First-principles data

α-cristobalite SiO₂(101) surface with 4.9 single silanol groups per nm², band of the bend of OH bonded to Si (mixed with the Si-O stretch of OH bonded to Si; motion of the slab's own bonds; the lower in wavenumber of 2 such; 4 modes per cell) at the reacting site before the step O-MoOCl3* + NH3 → O-MoOCl2(NH2)* + HCl (earlier: MoOCl4 binds at O-H and loses Cl as HCl), slab model with a cell area of 1.6 nm² by DFT (PBEsol) (remark: not checked against measurements; rough, from few k-points) => IR intensity per cell summed over both in-plane directions 490 km/mol